DFT results

BaCaRu2O6 (space group I-42m) was studied in DFT (r2SCAN), where its crystallographic density D_x equals 6.430 g/cc, its average nearest-neighbor distance equals 2.111 Å, its unit cell dimension a equals 5.538 Å, its cell length c equals 8.010 Å and its mean distance between the barium site and the 8 closest atoms equals 2.722 Å.

Within DFT (PBEsol), Mn2Zn2N (space group Cmmm) (remark: not the ground state) is found to have a crystallographic density D_x of 7.558 g/cc, an average nearest-neighbor distance of 1.990 Å, a unit cell dimension a of 5.261 Å, a unit cell dimension b of 7.848 Å, a cell length c of 2.710 Å and an average distance from the Zn site to the atoms in its nearest-neighbour shell of 2.166 Å.